Calculated properties

Al3Co4Ta (I4/mmm, tetragonal) by GGA-PBEsol → volume 12.1 Å³/atom
C14 Laves phase Cr2Ti by GGA-PBEsol → electronic density of states near the Fermi level (within about 0.4 eV) 0.754 states/eV per atom